First-principles data

crystal  space group  system  method  remark  result
GaAlAs2 (P-4m2) with C on 12.5% of the Al sites (1.4×10²¹ cm⁻³)  -  ordered alloy, periodic array of neutral dopants, at the undoped r2SCAN lattice, no spin-orbit coupling  HSE06 on r²SCAN geometries  not checked against measurements  projection of the CBM state onto C 2.2 %; minority-minus-majority spin splitting of the conduction band minimum (CBM) 0.020 eV
diamond cubic silicon  -  Sn_Si-Te_Si, net spin 1 μB at charge +1 and 0 μB at charge 0  HISS  depends on the cell's size; such values missed their lab check  vertical transition energy for radiative electron capture, initial charge state +1 0.09 eV; vertical electron photoionization energy of the defect in charge state 0 0.12 eV; vertical emission energy for radiative capture of a hole by the defect in charge state 0 1.30 eV; vertical optical ionization energy, hole to the valence band, initial charge state +1 1.33 eV
dissociation of adsorbed H₂ into 2 adsorbed H on Al/Co-terminated CoAl(110) precovered with Cl at 7.7 atoms/nm²  -  0.91 nm² cell  optB88-vdW//rev-vdW-DF2  not checked against measurements; it may split as it lands  reaction energy with each species adsorbed separately -0.81 eV
carbon substituted for silicon near the interface of SiO₂ with the (11̄00) face of 4H-SiC  -  1.3 Å into the 4H-SiC from interface 2, at a site bonded to 3 C + 1 O  HISS  one site in one model; one charge is only metastable; includes a wider rearrangement of the stack; its rebonding leaves an atom further out short of a bond; the same calculation in HSE06 missed its lab check  Fermi level above the 4H-SiC VBM at which charge states +2 and +1 have equal formation energy -0.85 eV
GaSb  F-43m  in shear on (111) along [-1-12], other stresses relaxed  DFT (r2SCAN)  -  interatomic distance of the most elongated Ga-Sb neighbor pair at 0% applied shear strain 2.657 Å; interatomic distance of the most elongated Ga-Sb neighbor pair at 1.4% applied shear strain 2.657 Å; interatomic distance of the most elongated Ga-Sb neighbor pair at 3.5% applied shear strain 2.658 Å; interatomic distance of the most elongated Ga-Sb neighbor pair at 7% applied shear strain 2.664 Å; interatomic distance of the most elongated Ga-Sb neighbor pair at 10.5% applied shear strain 2.673 Å; interatomic distance of the most elongated Ga-Sb neighbor pair at 14% applied shear strain 2.687 Å
cubic Al₃GaP₄  P4̄3m, No. 215  point defect Pb_Ga, an ordered alloy, with the pure elements as reservoirs  hybrid DFT (HSE06)  not checked against measurements  defect formation energy with EF halfway between the VBM and CBM 1.92 eV; equilibrium charge state for a mid-gap Fermi level 1 e; defect formation energy of the +1 charge state for EF at the valence band edge 0.77 eV; defect formation energy of the 0 charge state for EF at the valence band edge 2.53 eV; defect formation energy of the -1 charge state for EF at the valence band edge 4.66 eV
film of ZrO₂ on SiO₂-covered Si(001)  -  Si atom (bonded to 1 O at 1.68 Å and 3 Si at 2.39 to 2.49 Å; 1.3 Å from the defect's centre; 0.3 Å into the Si from the Si/SiO2 interface at the channel's upper face) at an O vacancy (charge 0; 0.1 Å into the amorphous SiO2 from the Si/SiO2 interface at the channel's upper face) in a stack  r²SCAN ΔSCF on HSE06 geometries  atoms' shifts narrowly missed their lab check; one small model of the interface; the frozen core made Si's shifts 12% too large in test molecules  Si 2p binding energy shift with respect to the average in the interior of defect-free silicon 1.36 eV
Ru(0001) with no preadsorbed species  -  band of the W-F stretch of F bonded to Ru and W (mixed with the skeletal bend at W bonded to five F and three Ru; the lower in wavenumber of 2 such; one mode per cell) at the reacting site before the step WF5* → WF4* + F* (earlier: WF6 dissociates at its bond to F), 1.0 nm² cell  rev-vdW-DF2  not checked against measurements  integrated IR absorption intensity per cell, polarised along the surface normal 0.0 km/mol
zinc blende gallium phosphide  F4̄3m, No. 216  point defect Asᵢ, charge -1, no free-carrier scattering  r²SCAN + T-matrix and Boltzmann transport  this method missed its lab check on dopants that give free carriers; the defect's scattering is probably a little low  number density of defects degrading the 300 K lattice thermal conductivity by 10% 4.7e+17 cm^-3; number density of defects degrading the 300 K lattice thermal conductivity by 50% 1e+19 cm^-3
the aqueous cleavage of the Si-N bond of SiF3-NHSiH3 (a cluster model of silicon nitride) by water (helped by H3PO4)  -  3 further explicit waters, etchant at 1 mol/L, associative path  PBE0-D3(BJ)/SMD//B3LYP-D4  this method missed its lab check  Gibbs free energy of the first intermediate (adduct) relative to the separated reactants at 25 °C -2.8 kJ mol⁻¹
protonolysis intermediate (Ta(OH)₂I₃ + H₂O → Ta(OH)₃I₂ + HI, gas phase)  -  singlet, whose only reacting bonds are the old H-O and the new Ta-O  ωB97X-D3(BJ)  -  H–I separation for the bond created by the reaction 2.12 Å; Mayer bond order of the H–I bond formed in the reaction 0.40
Al(CH3CH(CH2)CH3)3 adsorbed on Al/Sc-terminated Al3Sc(111) precovered with 2.0 acac per nm²  -  2.03 nm² cell, acac: acetylacetonate  RPBE//rev-vdW-DF2  the same calculation in rev-vdW-DF2 missed its lab check on clean surfaces  adsorption energy E_ads (negative = bound) 2.11 eV
beta-silicon nitride  P6₃/m, No. 176  B_Si-Mg_Si, in its lowest form at each charge  hybrid DFT (HSE06)  the supercell may bias an open shell's anisotropy; not checked against measurements  minimum principal component of the elastic dipole tensor, charge state -2, Fermi level at the valence band maximum (positive for expansion) 0.9 eV; intermediate principal double-force moment of the defect (elastic dipole, positive = expansive), charge -2, Fermi level at the top of the valence band 5.3 eV; P_max(q = -2, EF = E_VBM), largest eigenvalue of the elastic dipole tensor (positive = expansion) 8.6 eV
Si vacancy near the SiO₂/Si₀.₇₅Ge₀.₂₅(001) interface (Si₀.₇₅Ge₀.₂₅ strained to Si)  -  3.5 Å into the Si0.75Ge0.25 from interface 1, at a site bonded to 1 Ge + 3 Si, Fermi level at the VBM of Si0.75Ge0.25, against Si  HISS  one site in one model; a nearby site is lower; a lower state of another sort isn't counted; includes a wider rearrangement of the stack; not checked against measurements  E_f (q = 0) 4.40 eV
Ni3Sn4  C2/m  Ni3Sn4-type structure, axes b < c < a, β = 105°, in shear on (001) along [010], other stresses relaxed  DFT-PBEsol  -  shear stress based on instantaneous area at a shear strain γ of 1.4% 0.93 GPa; shear stress based on instantaneous area at a shear strain γ of 3.5% 2.33 GPa; shear stress based on instantaneous area at a shear strain γ of 7% 4.53 GPa; shear stress based on instantaneous area at a shear strain γ of 10.5% 6.55 GPa; shear stress based on instantaneous area at a shear strain γ of 14% 8.26 GPa; shear stress based on instantaneous area at a shear strain γ of 17.5% 9.39 GPa
hexagonal lanthanum oxide  -  Zr_La-Hᵢ, charge +1, spin 1/2, about C1 symmetry, nucleus: La with 7 O at 2.33 to 2.94 Å and 1 H at 2.71 Å, 2.71 Å from the atom with the most spin  DD-PBE0 on HSE06 geometries  hardly checked against measurements for such a metal; this charge is never the stable one; the isotropic part lacks core polarization  A_iso(¹³⁹La) 43.9 MHz; anisotropic HF constant b of ¹³⁹La (defined by A∥ = a + 2b) 7.12 MHz